Calculated properties

r2SCAN meta-GGA predicts that the (100) surface of MgNb2N4 (Fd-3m) has a surface energy per unit area of 1.32 J/m².
r2SCAN meta-GGA gives a (112̄0) slab of epsilon-titanium(II) oxide a surface energy per unit area of 1.86 J/m².
r2SCAN meta-GGA gives a (0001) slab of Hf1 Mn1 O3 (R3̄, no. 148) a surface energy per unit area of 0.74 J/m².
r2SCAN meta-GGA gives a (101̄0) slab of caesium auride oxide (Cs₃AuO) (P6₃/mmc, no. 194) a surface energy per unit area of 0.10 J/m².